First-principles data

Within r2SCAN+U, ZnVSiO4 [Cmcm] is found to have an E$_{compound}$ − E$_{competing}$ phases of 61 meV atom⁻¹.